Calculated properties

[DFT-r2SCAN] Rh7Al3 (space group C2/m): Rh 4d projected DOS at the Fermi level (states/eV per Rh atom) = 0.74, Al 3p projected DOS at the Fermi level (states/eV per Al atom) = 0.11
[DFT-r2SCAN] Hf3PtAl3Ge2 (space group P-62m): Hf 5d projected DOS at the Fermi level (states/eV per Hf atom) = 1.11, Pt 5d projected DOS at the Fermi level (states/eV per Pt atom) = 0.38, Al 3p projected DOS at the Fermi level (states/eV per Al atom) = 0.20, Ge 4s projected DOS at the Fermi level (states/eV per Ge atom) = 0.012, Ge 4p projected DOS at the Fermi level (states/eV per Ge atom) = 0.13
[DFT-r2SCAN] Eu2Zn2P3 (space group C2/m): Eu 5d projected DOS at the Fermi level (states/eV per Eu atom) = 0.096, Eu 4f projected DOS at the Fermi level (states/eV per Eu atom) = 0.24, Zn 3d projected DOS at the Fermi level (states/eV per Zn atom) = 0.003, P 3p projected DOS at the Fermi level (states/eV per P atom) = 0.051
[DFT-r2SCAN] LaIrPtGa2 (space group P4/nmm): La 5d projected DOS at the Fermi level (states/eV per La atom) = 0.65, La 4f projected DOS at the Fermi level (states/eV per La atom) = 0.086, Ir 5d projected DOS at the Fermi level (states/eV per Ir atom) = 0.23, Pt 5d projected DOS at the Fermi level (states/eV per Pt atom) = 0.24, Ga 4s projected DOS at the Fermi level (states/eV per Ga atom) = 0.046, Ga 4p projected DOS at the Fermi level (states/eV per Ga atom) = 0.44
[DFT-r2SCAN] TiMo2AlC2 (space group P6_3/mmc): Ti 3d projected DOS at the Fermi level (states/eV per Ti atom) = 0.27, Mo 4d projected DOS at the Fermi level (states/eV per Mo atom) = 1.10, Al 3p projected DOS at the Fermi level (states/eV per Al atom) = 0.14, C 2p projected DOS at the Fermi level (states/eV per C atom) = 0.085
[DFT-r2SCAN] Li4BaAg2 (space group P42/mnm): Ba 5d projected DOS at the Fermi level (states/eV per Ba atom) = 1.26, Ag 4d projected DOS at the Fermi level (states/eV per Ag atom) = 0.031
[DFT-r2SCAN] Sc2CuAg (space group Fm-3m): Sc 3d projected DOS at the Fermi level (states/eV per Sc atom) = 0.80, Cu 3d projected DOS at the Fermi level (states/eV per Cu atom) = 0.099, Ag 4d projected DOS at the Fermi level (states/eV per Ag atom) = 0.062
[DFT-r2SCAN] Zr6Co16Si7 (space group Fm-3m): Zr 4d projected DOS at the Fermi level (states/eV per Zr atom) = 0.39, Co 3d projected DOS at the Fermi level (states/eV per Co atom) = 0.44, Si 3p projected DOS at the Fermi level (states/eV per Si atom) = 0.20